{"formula": "SnGeSiO6", "sg": "P312", "case": "(10-11) surface", "xc": "r²SCAN", "γ_surf [J m⁻²]": 1.46}
{"formula": "(100)-oriented InSb3O6 surface", "sg": "#121", "xc": "r2SCAN+rVV10", "γ_surf [J m⁻²]": 0.92}
{"formula": "(110)-oriented SnGaInCdN4 surface", "sg": "#7", "xc": "r2SCAN+rVV10", "γ_surf [J m⁻²]": 1.55}
{"formula": "(100)-oriented TiMnBi2O6 surface", "sg": "#4", "xc": "r²SCAN", "γ_surf [J m⁻²]": 0.70}
{"formula": "(001)-oriented ordered Ti2NbGa0.5Al0.5H surface", "sg": "#5", "xc": "r²SCAN", "γ_surf [J m⁻²]": 2.14}
{"formula": "(10-10)-oriented beta-tellurium trioxide surface", "xc": "r²SCAN", "γ_surf [J m⁻²]": 1.43}
{"formula": "strontium orthostannate (Sr2SnO4)", "sg": "#189", "case": "(22-41) surface plane", "xc": "r²SCAN", "remark": "may be polar", "γ_surf [J m⁻²]": 1.19}
{"formula": "(110)-oriented InRh2Y surface", "sg": "#225", "xc": "r²SCAN", "γ_surf [J m⁻²]": 1.36}
{"formula": "(110)-oriented VTl3Se4 surface", "sg": "#217", "xc": "r²SCAN", "γ_surf [J m⁻²]": 0.14}
{"formula": "(10-10)-oriented Be5CdSe6 surface", "sg": "#157", "xc": "r²SCAN", "γ_surf [J m⁻²]": 0.40}
{"formula": "(101)-oriented SnHfGeS4 surface", "sg": "#62", "xc": "r2SCAN+rVV10", "γ_surf [J m⁻²]": 0.30}
{"formula": "(40-41)-oriented ordered NbSe0.25S0.75 surface", "sg": "#187", "xc": "PBEsol", "γ_surf [J m⁻²]": 1.32}
{"formula": "(12-2)-oriented Pd5Li6As surface", "sg": "#10", "xc": "r²SCAN", "γ_surf [J m⁻²]": 1.06}
{"formula": "(110)-oriented Ag3CuMg4Sb4 surface", "sg": "#120", "xc": "r2SCAN+rVV10", "γ_surf [J m⁻²]": 0.69}
{"formula": "(10-10)-oriented GaMoTa9Mg surface", "sg": "#158", "xc": "r²SCAN", "γ_surf [J m⁻²]": 2.18}
{"formula": "(110)-oriented ordered Sn0.25Ge0.75O2 surface", "sg": "#65", "xc": "r²SCAN", "γ_surf [J m⁻²]": 1.23}
{"formula": "(10-11)-oriented PtMgTeO6 surface", "sg": "#150", "xc": "r²SCAN", "remark": "may be polar", "γ_surf [J m⁻²]": 1.53}
{"formula": "(010)-oriented WV2Hf2O12 surface", "sg": "#60", "xc": "r²SCAN", "γ_surf [J m⁻²]": 0.81}
{"formula": "(101)-oriented ordered BeGe0.4Si0.6N2 surface", "sg": "#115", "xc": "r²SCAN", "remark": "may be polar", "γ_surf [J m⁻²]": 2.98}
{"formula": "(110)-oriented CuLiSb surface", "sg": "#216", "xc": "PBEsol", "γ_surf [J m⁻²]": 0.88}
{"formula": "MoSe2", "sg": "P63mc", "case": "(10-10) surface", "xc": "r2SCAN+rVV10", "γ_surf [J m⁻²]": 1.64}
{"formula": "manganese(II) sulfide (MnS)", "sg": "#194", "case": "(20-21) surface plane", "xc": "r2SCAN+U", "γ_surf [J m⁻²]": 0.74}
{"formula": "(10-11)-oriented Nb6Al2O11 surface", "sg": "#164", "xc": "r²SCAN", "remark": "may be polar", "γ_surf [J m⁻²]": 1.78}
{"formula": "(310)-oriented AlNi2O4 surface", "sg": "#227", "xc": "r²SCAN", "γ_surf [J m⁻²]": 1.54}
{"formula": "(10-11)-oriented CuAgP2S2 surface", "sg": "#144", "xc": "r²SCAN", "remark": "may be polar", "γ_surf [J m⁻²]": 0.52}
{"formula": "(100)-oriented AlRh4Mg3 surface", "sg": "#229", "xc": "PBEsol", "γ_surf [J m⁻²]": 2.13}
{"formula": "(102)-oriented InCd2AgS4 surface", "sg": "#82", "xc": "r2SCAN+rVV10", "γ_surf [J m⁻²]": 0.59}
{"formula": "ScP3O9", "sg": "Cc", "case": "(10-1) surface", "xc": "r²SCAN", "γ_surf [J m⁻²]": 1.02}
{"formula": "BaSnGe", "sg": "Pnma", "case": "(001) surface", "xc": "r²SCAN", "γ_surf [J m⁻²]": 0.39}
{"formula": "(10-11)-oriented Ca2GeSe3 surface", "sg": "#164", "xc": "r2SCAN+rVV10", "γ_surf [J m⁻²]": 0.51}
{"formula": "(210)-oriented Pd6TeS8 surface", "sg": "#225", "xc": "r2SCAN+rVV10", "γ_surf [J m⁻²]": 0.69}
{"formula": "(213)-oriented chalcopyrite ZnGeSb2 surface", "xc": "r2SCAN+rVV10", "remark": "may be polar", "γ_surf [J m⁻²]": 0.77}